Calculations on Cu6Ba2P5 in I4/mmm with r2SCAN meta-GGA yield a formation energy of -0.52 eV per atom.